Computed values

Formula; Functional; Shortest interatomic distance across the interface [Å]; Interfacial dipole shift [eV]
orthorhombic Sr₃As₄(110) with a bcc Ra(100) overlayer; r2SCAN+rVV10; 3.17; -0.84